Computed values

According to rev-vdW-DF2, CH3CHCHC(ads) on Al-terminated CuAl2(001), θ phase has a shortest bond from adsorbate C to surface Al of 2.00 Å, a longest C-C bond length within the adsorbate of 1.53 Å and a longest C-H bond length within the adsorbate of 1.11 Å.